Q: What does r2SCAN give for ZrNiGa (#189)?
A: The B is 154 GPa, the shear elastic modulus is 84 GPa and the modulus of elasticity is 213 GPa.

Task: estimate the r2SCAN+U result for TiVO4 (#29).
Answer: B 241 GPa, shear elastic modulus 128 GPa and modulus of elasticity 326 GPa

Q: What does r2SCAN+U give for SrCrCl4 (#140)?
A: The B is 37 GPa, the shear elastic modulus is 14 GPa and the modulus of elasticity is 38 GPa.

Task: estimate the r2SCAN+rVV10 result for Au5S2Br (#67).
Answer: B 38 GPa, shear elastic modulus 6 GPa and modulus of elasticity 17 GPa

Task: estimate the r2SCAN+U result for bronze-phase titanium(IV) oxide.
Answer: B 198 GPa, shear elastic modulus 67 GPa and modulus of elasticity 182 GPa
Experimentally, TiO2 (phase not stated) has a Young's modulus of 280 GPa (typical, dense ceramic). Experimentally, TiO2 (rutile, P42/mnm) has a bulk modulus of 217.1 GPa and a shear modulus of 113.1 GPa.

Task: estimate the r2SCAN result for LiSiBO4 (I-4).
Answer: B 102 GPa, shear elastic modulus 77 GPa and modulus of elasticity 184 GPa

Q: What does r2SCAN give for Si2B2O7 (#5)?
A: The B is 39 GPa, the shear elastic modulus is 37 GPa and the modulus of elasticity is 85 GPa.

Q: What does PBEsol give for La8Ru3I4 (#166)?
A: The B is 41 GPa, the shear elastic modulus is 20 GPa and the modulus of elasticity is 52 GPa.

Task: estimate the r2SCAN result for Ba2Pb2Al2O7 (#147).
Answer: B 72 GPa, shear elastic modulus 37 GPa and modulus of elasticity 95 GPa

Task: estimate the r2SCAN+rVV10 result for Rb2Lu2TeS3 (R3m).
Answer: B 46 GPa, shear elastic modulus 29 GPa and modulus of elasticity 73 GPa

Task: estimate the r2SCAN result for ZrVSi (#129).
Answer: B 163 GPa, shear elastic modulus 78 GPa and modulus of elasticity 202 GPa

Task: estimate the r2SCAN result for La2Pt2Sb (#127).
Answer: B 92 GPa, shear elastic modulus 26 GPa and modulus of elasticity 71 GPa

Task: estimate the r2SCAN+rVV10 result for RbPt4Sb2 (#65).
Answer: B 56 GPa, shear elastic modulus 30 GPa and modulus of elasticity 76 GPa

Q: What does r2SCAN+rVV10 give for Gd2Cu4GeSi3 (P4mm)?
A: The B is 123 GPa, the shear elastic modulus is 78 GPa and the modulus of elasticity is 193 GPa.

Q: What does r2SCAN give for ZnBe2N2 (Imm2)?
A: The B is 75 GPa, the shear elastic modulus is 26 GPa and the modulus of elasticity is 70 GPa.

Q: What does r2SCAN give for Y2InAs (#63)?
A: The B is 69 GPa, the shear elastic modulus is 36 GPa and the modulus of elasticity is 92 GPa.

Task: estimate the r2SCAN result for K3SbSe3 (#161).
Answer: B 14 GPa, shear elastic modulus 8 GPa and modulus of elasticity 21 GPa

Task: estimate the r2SCAN+rVV10 result for CsNi8Bi8 (#83).
Answer: B 33 GPa, shear elastic modulus 16 GPa and modulus of elasticity 41 GPa

Task: estimate the PBEsol result for PaN2 (#70).
Answer: B 226 GPa, shear elastic modulus 98 GPa and modulus of elasticity 257 GPa

Q: What does r2SCAN+U give for NaCaCrF6 (#149)?
A: The B is 68 GPa, the shear elastic modulus is 31 GPa and the modulus of elasticity is 80 GPa.

Task: estimate the r2SCAN+rVV10 result for rock-salt LaSb (Fm-3m).
Answer: B 57 GPa, shear elastic modulus 34 GPa and modulus of elasticity 85 GPa
Measurements on it find a bulk modulus of 71.5 GPa.

Task: estimate the r2SCAN result for TiMnRh2 (Fm-3m).
Answer: B 198 GPa, shear elastic modulus 84 GPa and modulus of elasticity 221 GPa

Task: estimate the r2SCAN+rVV10 result for Ba3SiO (#221).
Answer: B 45 GPa, shear elastic modulus 29 GPa and modulus of elasticity 72 GPa